Computed values

Q: What does r2SCAN+rVV10 give for KNa4SnSb3 [P2_1/c, #14]?
A: The calculated bandgap energy is 0.6 eV.

Q: What does r2SCAN give for La2Pd3CuZn4 [P-4m2, #115]?
A: The mean atoms-in-molecules (AIM) basin volume for La is 22.4 Å^3, the mean atoms-in-molecules (AIM) basin volume for Pd is 22.5 Å^3, the mean atoms-in-molecules (AIM) basin volume for Cu is 16.6 Å^3 and the mean atoms-in-molecules (AIM) basin volume for Zn is 15.6 Å^3.

Q: What does r2SCAN give for Na3La2YS6 [C2/m, #12]?
A: The La 5d orbital occupancy per atom is 1.8, the La 4f orbital occupancy per atom is 0.2, the lanthanum 4f band centre (filled states only, valence band top at zero) is -0.72 eV, the Y 4d orbital occupancy per atom is 1.7, the S 3p orbital occupancy per atom is 4.9 and the sulfur 3p band centre (filled states only, valence band top at zero) is -1.18 eV.

Task: estimate the r2SCAN result for ZrPdGa [P-6m2, #187].
Answer: bare Drude plasma energy 4.54 eV, unscreened plasma energy (minimum over polarisation directions) 3.17 eV, lowest plasmon excitation energy 12.99 eV, solar absorptance of an opaque sample 43 %, daylight transmission at 10 nm thickness 27 % and hyperbolic bandwidth 0.00 eV

Q: What does r2SCAN give for Ba2NpTiO6 [Fm-3m, #225]?
A: The density-of-states mass of conduction electrons is 6.0 m_0, the effective density of states in the conduction band at 300 K is 3.7e+20 cm⁻³, the CB1–CB2 separation within the CBM spin channel is 0.00 eV, the effective mass of holes is 5.6 m_0, the hole density-of-states effective mass is 8.2 m_0 and the N_v at 300 K is 5.9e+20 cm⁻³.

Task: estimate the r2SCAN result for Ir2ZrAl [P4/mmm, #123] (remark: metallic, and in good metals electrons carry most of the heat).
Answer: K/μ 2.26, P-wave velocity V_P 5.18 km s⁻¹, speed of sound (transverse waves) 2.73 km s⁻¹, mean acoustic wave velocity 3.05 km s⁻¹, Debye temperature (Θ_D) 364 K and κ_min 0.95 W/(m·K)

Q: What does r2SCAN+rVV10 give for SnGeS3 [P2_1/c, #14]?
A: The elastic shear modulus is 15.5 GPa, the Young's modulus is 36.6 GPa, the Poisson's coefficient ν is 0.18, the density ρ is 3.90 g/cm3, the bulk modulus −V(∂P/∂V) is 14.6 GPa and the universal anisotropy factor A_U is 2.1.
Experiment gives it a density of 3.879 g/cm³ (monoclinic, calculated from X-ray cell).

Q: What does r2SCAN give for Y2Zn16Ga [R3m]?
A: The volume per atom is 16 Å^3/atom.